single Zn atom adsorbed on Mo(110) precovered with a (2×1) half monolayer of O in threefold hollows, adsorbed without reacting with the surface by r2SCAN+rVV10 (remark: this method missed its lab check) → adsorption energy relative to the isolated gas-phase atom (positive = exothermic) 1.09 eV